[r2SCAN, Reuss's bound at 300 K] Sc3NiSi3 (space group C2/m, monoclinic): bulk modulus (Reuss bound) at 300 K calculated with r²SCAN = 113.6 GPa